First-principles data

- Fe3GaC2 (P63/mmc): GAM density of states within about 0.4 eV of the Fermi level 0.677 states/eV per atom, spin polarisation near the Fermi level -44.73 %, largest spin moment on one atom 2.105 μB